Calculated properties

[r2SCAN molecular dynamics] rearranged form of amorphous Si3N4 with NH2 and NH, then modified (added HF: 5.2 per nm²), recoil ejection of SiF(NH2)2 from the surface, kick along the outward normal to the group SiF(NH2)2 as a whole, which has 1 Si-N bond to the surface and whose Si lies 1.87 Å below the highest atom, 1.16 nm² cell at 0 K, one trajectory after a recoil of 11.61 eV (remark: a learned potential made the glass): E_k of SiF(NH2)2 normal to the surface (t = 10.3 fs) = 10.10 eV, E_k of SiF(NH2)2 normal to the surface (t = 20.78 fs) = 7.94 eV, E_k of SiF(NH2)2 normal to the surface (t = 32.55 fs) = 5.87 eV, E_k of SiF(NH2)2 normal to the surface (t = 47.55 fs) = 3.84 eV, E_k of SiF(NH2)2 normal to the surface (t = 65.55 fs) = 2.26 eV, E_k of SiF(NH2)2 normal to the surface (t = 91.05 fs) = 1.35 eV
[rev-vdW-DF2] substitutional Pt at a lattice site 3.4 Å below the ferromagnetic Ni(100) surface: Pt height above the topmost atoms of the clean surface = -3.41 Å, off-center displacement of Pt = 0.03 Å, nearest-neighbor Pt–Ni distance = 2.51 Å, net Bader charge of Pt = -0.53 e, magnetic moment change of the slab = -0.2 μB, maximum host-atom displacement = 0.09 Å
[DD-PBE0 on HSE06 geometries] hexagonal La2O3 (P-3m1), Sr on La's site next to a vacancy of O, charge 0, spin 1/2, on the O site with 6 La at a mean 2.73 Å, about Cs symmetry, nucleus: La with 7 O at 2.35 to 2.73 Å, 5.52 Å from the atom with the most spin: Voronoi atomic spin population ρ = 0.001 electrons
[B2GP-PLYP-D3(BJ)//ωB97X-D3(BJ)] gas-phase dissociative ionization e⁻ + Nb(SiMe3)F4 → Nb(SiMe3)F3⁺ (rearranged) + F + 2 e⁻ (remark: not checked against measurements; a ground state's spin is unsure): 0 K thermochemical threshold energy = 12.44 eV
[r2SCAN+rVV10] amorphous Si28B24N54C8H10 cell representing SiBCN with 8 at.% H, reaction B-N + HBr → B-Br + H-N of one molecule with one B-N bond, at one 1.47 Å bond picked for a low product, with the attacked B bonded to 3 N, and the leaving N to 3 B at angles of 96° and 118° to the bond, with the molecule beside it, before it reacts (remark: the glass is a bond-switching model): Bader atomic charge Q of the attacked boron centre = 2.28 e, partial charge (Bader) on the leaving N = -2.25 e, partial charge (Bader) on the molecule's Br = -0.15 e, QTAIM charge of the transferred H atom = 0.16 e
[optB88-vdW//rev-vdW-DF2] dissociation of adsorbed CH3CH2OH into adsorbed CH3CH2O and H on CH3-precovered Ru(0001) (5.9 CH3 per nm²), 1.02 nm² cell (remark: not checked against measurements): reaction energy at infinite separation of the adsorbed species = -0.75 eV
[harmonic transition-state theory on optB88-vdW//rev-vdW-DF2] the reaction CH3CH(CH3)OH* → CH3CH(CH3)O* + H* on Mo(110) precovered with 5.3 Br per nm², 1.12 nm² cell (remark: the same calculation in rev-vdW-DF2 missed its lab check on clean surfaces' barriers; any barrier to entering the layer is left out; may be too fast, as any rise to the separated fragments isn't counted): log10 of the probability of reaction per impinging gas molecule at 300 °C, provided the layer does not block it = -0.2
[r²SCAN] cubic indium aluminum phosphide InAl3P4 (P-43m, #215), carbon incorporated on the aluminum sublattice, an ordered alloy: Bader charge on C for defect charge state q = +1 = -1.04 e, Bader charge on C for defect charge state q = 0 = -1.45 e, Bader charge on C for defect charge state q = -1 = -1.70 e
[DD-PBE0 on HSE06 geometries] bixbyite In2O3 (Ia-3, #206), molybdenum incorporated on the indium sublattice paired with aluminum incorporated on the indium sublattice, charge +1, spin 1, on the In site with 6 O at a mean 2.18 Å and the In site with 6 O at a mean 2.19 Å, about C1 symmetry, nucleus: In with 6 O at 2.11 to 2.28 Å, 3.37 Å from the atom with the most spin (remark: the isotropic part lacks core polarization): A_iso(¹¹⁵In) = 70.9 MHz, axial component of the ¹¹⁵In hyperfine tensor, (A∥ − a_iso)/2 = 1.14 MHz
[binary-encounter-Bethe (BEB) theory on G0W0 levels//ωB97X-D3(BJ)] gaseous Al(OH)(Me-amd)2, name: bis(N,N'-dimethylacetamidinato)(hydroxo)aluminium (remark: not checked against measurements): total electron-impact ionization cross section at 8 eV = 0.0748 Å², total electron-impact ionization cross section at 10 eV = 0.847 Å², total electron-impact ionization cross section at 12 eV = 2.32 Å², total electron-impact ionization cross section at 15 eV = 5.76 Å², total electron-impact ionization cross section at 20 eV = 13.7 Å², total electron-impact ionization cross section at 30 eV = 25.3 Å²
[r²SCAN] amorphous In-Ga-Zn oxide (In:Ga:Zn = 10:1:1), In atom (neighbours O at 2.05, 2.13, 2.15, 2.28 and 2.29 Å; H at 1.92 Å; nearest metal In at 3.19 Å; 1.92 Å from the defect) at interstitial H (charge -1; as H on metal; nearest metals In at 1.9 Å, In at 2.1 Å, Ga at 2.3 Å, Ga at 2.6 Å and In at 2.8 Å) (remark: such values missed their lab check, which had only other elements; a learned potential made the glass; usually not the lowest form at this charge): ¹¹⁵In nuclear quadrupole coupling constant (C_Q) = -146 MHz, asymmetry η_Q of the quadrupole coupling tensor = 0.70
[r2SCAN+rVV10] polar orthorhombic (Pca21) HfO2 with Ho on 6.25% of the cation sites and compensating vacancies on 1.56% of the O sites, stress-free, one quasi-random Hf30Ho2O63 cell, single domain, axis 1 the long one and 3 along the polarization as counted from fluorite (remark: not checked against measurements): elastic constant C44 = 92 GPa, elastic constant C55 = 87 GPa, elastic constant C66 = 126 GPa